We ran DFT (LDA) on Mo2Sn3Sb [Fmm2, orthorhombic] and found that its electronic DOS in a window of about ±0.2 eV centered on the Fermi energy is 0.525 states/eV per atom.